First-principles data

1. amorphous InGaZnO4 with 6.9 OH per nm², surface Ga atom (bonded to 3 O, and to O of the adsorbate; 1.3 Å below the adsorbate-free surface's top heavy atom) beside intact adsorbed hexafluoroacetylacetone (enol), coverage 0.86 per nm²: HSE06 ΔSCF on r2SCAN+rVV10 geometries (remark: its lab check passed, but had no case like this; one small patch, and a learned potential made the glass; the surface is metastable, as it has a lower form; its calibration, in a metal, may not carry over; at best metastable, as a reacted form is lower; a bond of the surface opens) EB(Ga 2p3/2) (adsorbate-free surface E_vac = 0, calibrated to one experimental line) 1122.74 eV